Computed values

Compound; Space group; Case; Theory; Average volume per atom [A^3/atom]
LaPd2Si2; I4/mmm; under biaxial strain of -0.75% in the (001) plane; PBE; 18.3
Ta3VO10; Pmm2; -; PBE; 12.4
AlB2As3; P-3m1; -; PBE+D3(BJ); 16.2
Pb2InNbO6; Amm2; under biaxial strain of +2% in the (100) plane; PBE; 15.5